Computed values

Formula, Symmetry, Method, Remark, Result
scheelite-type yttrium orthovanadate, I4₁/a, r2SCAN with HSE06 band edges, only lower bounds, p-type doping limit above the VBM 1.29 eV; n-type doping limit (E_CBM − EF) -0.32 eV
barium indate, Ima2, r2SCAN with HSE06 band edges, -, p-type doping limit above the VBM 0.24 eV; n-type doping limit (E_CBM − EF) -0.31 eV
Bi₄Ta₂O₁₁, P1̄, r2SCAN with HSE06 band edges, -, p-type doping limit above the VBM 1.18 eV
alpha-cuprous aluminum tetrachloride, -, r2SCAN with HSE06 band edges, only lower bounds, p-type doping limit above the VBM 0.00 eV; n-type doping limit (E_CBM − EF) 2.86 eV
CuP₁₀, P1̄, r2SCAN+rVV10 with HSE06 band edges, -, p-type doping limit above the VBM -0.47 eV; n-type doping limit (E_CBM − EF) 0.31 eV
MgCdTe₂, P3m1, r2SCAN+rVV10 with HSE06 band edges, -, p-type doping limit above the VBM -0.09 eV; n-type doping limit (E_CBM − EF) -0.03 eV
benitoite-type BaSnSi₃O₉, -, r2SCAN with HSE06 band edges, only lower bounds, p-type doping limit above the VBM 1.06 eV; n-type doping limit (E_CBM − EF) 0.60 eV
niobium dioxide, P2₁/c, r2SCAN with HSE06 band edges, -, p-type doping limit above the VBM 0.42 eV; n-type doping limit (E_CBM − EF) -0.46 eV
SrAu₂SnSe₄, I222, r2SCAN+rVV10 with HSE06 band edges, -, p-type doping limit above the VBM -0.42 eV
La₃CuSiSe₇, P6₃, r2SCAN+rVV10 with HSE06 band edges, -, p-type doping limit above the VBM -0.17 eV; n-type doping limit (E_CBM − EF) 0.44 eV
Al₂Ge₂O₇, C2/c, r2SCAN with HSE06 band edges, only lower bounds, p-type doping limit above the VBM 1.84 eV
Li6NBr3, Ibca, r2SCAN with HSE06 band edges, -, p-type doping limit above the VBM 1.85 eV; n-type doping limit (E_CBM − EF) -0.32 eV
MgHgSn2P4, I-4, r2SCAN+rVV10 with HSE06 band edges, -, p-type doping limit above the VBM 0.59 eV; n-type doping limit (E_CBM − EF) -0.27 eV
CaMg2As2, P-3m1, r2SCAN with HSE06 band edges, -, p-type doping limit above the VBM -0.46 eV; n-type doping limit (E_CBM − EF) -0.18 eV
Cu₂CdGeSe₂S₂, Fmm2, r2SCAN with HSE06 band edges, -, p-type doping limit above the VBM 0.09 eV; n-type doping limit (E_CBM − EF) 0.43 eV
Cu₂AlBS₄, I4̄, r2SCAN with HSE06 band edges, -, p-type doping limit above the VBM -0.24 eV; n-type doping limit (E_CBM − EF) 1.60 eV